Calculations on a surface O atom (bonded to 2 Hf, and to Hf of the adsorbate; 0.1 Å below the adsorbate-free surface's top heavy atom; one of 2 alike) beside the adsorbed product of the step O-H* + (O)2Hf(NMe2)2* → (O)3Hf(NMe2)* + HNMe2 (earlier: Hf(NMe2)4 binds at O-H and loses NMe2 as HNMe2, then the grafted group loses NMe2 as HNMe2 to another O-H) on monoclinic HfO2(001) hydroxylated to 7.6 bridged OH groups/nm² (coverage = 0.95/nm2) with HSE06 ΔSCF on r²SCAN+rVV10 geometries (remark: its lab check passed, but had no case like this; the product may have lower forms) yield an O 1s core ionization energy (relative to the vacuum level of the surface with no adsorbate, calibrated using one experimental peak) of 534.93 eV and an O 1s relative binding energy (substrate line set to zero) of -0.38 eV.